r²SCAN+rVV10 predicts that the etch step (*Ge)2GeF2 + H(g) → (*Ge)GeHF2 + *Ge• (H• breaking the Ge-Ge back bond; once the site has reacted with 1 F2) on Ge(111):F (1 F per top Ge) (in-plane cell area of 1.25 nm²) (remark: an adsorbed atom starts beneath the surface) has a length of the new Ge-H bond in the product of 1.52 Å.
r²SCAN predicts that an In atom (with a share of the trapped electrons; neighbours O at 2.08, 2.30, 2.30, 2.37 and 2.51 Å; nearest metal In at 2.72 Å; 4.16 Å from the defect) at interstitial H (charge -1; as a hydroxyl; nearest metals Ga at 2.3 Å, Zn at 2.6 Å, Ga at 2.6 Å, In at 2.8 Å and In at 2.8 Å) in amorphous In-Ga-Zn-O (In:Ga:Zn = 2:1:3) (remark: such values missed their lab check, which had only other elements; a learned potential made the glass; metals trap two of the electrons, and in HSE06 such forms are almost never as stable as charge +1; includes a lasting rearrangement of the glass) has a quadrupole coupling C_Q of ¹¹⁵In of -441 MHz and a field-gradient asymmetry η of 0.33.
rev-vdW-DF2//r²SCAN+rVV10 gives the etch step *ZrF + HF(g) → *ZrF-F + H (on 1 O), where F is shared with Zr (HF splitting its H-F bond; once the site has reacted with 1 HF) on clean monoclinic ZrO2(001) surface (in-plane cell area of 1.07 nm²) (remark: not checked against measurements; the surface is metastable, as it has a lower form) an adsorption energy before reaction (negative if bound) of -0.72 eV and a reaction energy (from the separated reactants to the product) of -2.27 eV.
r²SCAN with HSE06 band edges predicts that Pt on Ga's site in GaAl7N8 (Cm) (an ordered alloy) has a zero phonon line (hole capture at charge -1) of 2.99 eV, a relaxation energy (hole capture at charge -1) of 0.72 eV, a mean phonon energy (hole capture at charge -1) of 61 meV, a classical barrier to nonradiative capture (hole capture at charge -1) of 1.79 eV and an emission width at 300 K (hole capture at charge -1) of 0.54 eV.
r²SCAN with semicore states predicts that a Zn atom (bonded to 4 O at 1.93 to 1.98 Å) in amorphous In-Ga-Zn-O (In:Ga:Zn = 1:1:4) (non-defective cell, melt-quench realization 5) (remark: such values missed their lab check; a learned potential made the glass) has a quadrupole coupling C_Q of ⁶⁷Zn of -18.1 MHz.
r²SCAN-D4/SMD//B3LYP-D4 gives the cleavage of the Ge-H bond of Ge(SiH3)3-H (a cluster model of SiGe) by F⁻ with NH4⁺ in aqueous solution (3 more waters included explicitly, 1 mol dm⁻³ etchant with its components already associated, proceeds directly with no adduct) (remark: this method missed its lab check) a Gibbs energy of the reactant complex relative to the separated reactants (25 °C) of 27.7 kJ/mol, a Gibbs energy of the transition state relative to the separated reactants (Ge-F forms, Ge-H breaks and H transfer, 25 °C) of 138.4 kJ/mol and a Gibbs energy of the product complex relative to the separated reactants (25 °C) of 63.7 kJ/mol.
RPBE//r²SCAN+rVV10 predicts that initially bare tetragonal SrTiO3(001), SrO-ended, after adsorbing 7.4 HCl per nm² (1.21 nm² cell) (remark: a rebuilt layer, which a real surface needn't reach) has a shift of the vacuum level from the unmodified surface (against the potential deep in the slab) of 2.89 eV.
ωB97M-V/C-PCM//B3LYP-D4 gives the Si-Si bond of SiF2-Si on an edge of an H-terminated ten-atom silicon cluster (a (100) surface model), oxidized by H2O2 in the presence of HF in water (3 additional explicit water molecules, 1 M preassociated etchant, stepwise oxidation) (remark: this method missed its lab check) a Gibbs energy barrier at 25 °C (largest rise from the reactants or any minimum reached first) of 72.5 kJ/mol and a log10 of the Eyring rate per bond in s⁻¹ (25 °C, 1 mol/L of preassociated etchant) of 0.1.
rev-vdW-DF2 on r²SCAN+rVV10 geometries predicts that one He atom in BSG oxide with a 4:15 B-to-Si atomic ratio (simulation cell Si30B8O72) (at one cell's bottleneck, in a ring of 8 Si, 2 B and 10 O atoms, centred 2.48 Å from the nearest atom of the undisturbed glass, closest contact He to O 2.55 Å) (remark: not checked against measurements; the glass is a bond-switching model) has a barrier to permeation (highest point of the easiest path through the glass, relative to the free gas) of 0.10 eV and a barrier to diffusion (highest point of the easiest path through the glass, relative to the lowest site) of 0.16 eV.
r²SCAN ΔSCF on r²SCAN+rVV10 geometries predicts that a surface Ga atom (bonded to 3 N, and to O of the adsorbate; level with the adsorbate-free surface's top heavy atom; one of 2 alike) beside reacted RuO4 (split into O3Ru (on Ga and N) and O (on Ga)) on clean (10-10) surface of GaN (surface coverage 1.01 nm⁻²) (remark: its lab check passed, but had no case like this; other products may be lower) has a core-level Ga 2p3/2 binding-energy shift (relative to the substrate's own line) of 0.21 eV, an initial-state part of the Ga 2p3/2 shift (relative to the substrate's own line) of 0.04 eV and a final-state (screening) part of the Ga 2p3/2 shift (relative to the substrate's own line) of 0.17 eV.
r²SCAN+rVV10 predicts that the removal of one surface atom as GeBr(g) on initially bare Si0.5Ge0.5(100)-p(2×2) with buckled dimers after adsorption of 9.8 Br per nm² (cell area 1.23 nm²) (remark: not checked against measurements; a rebuilt layer, which a real surface needn't reach; an upper bound; one random arrangement of the alloy) has a removal energy (at the easiest site found, with any ligands taken from the surface) of 4.57 eV.
rev-vdW-DF2 gives the reaction ScCp2Cl* → ScCpCl* + (Cp)* on Al/Sc-terminated Al3Sc(111) precovered with 3.4 CH3CH(CH2)CH3 per nm² (A = 2.03 nm²) (remark: this method missed its lab check on clean surfaces' barriers; DFT didn't follow the whole path) an activation barrier from the adsorbed reactant of 2.58 eV and an energy of the transition state relative to the gas-phase reactant of 2.06 eV.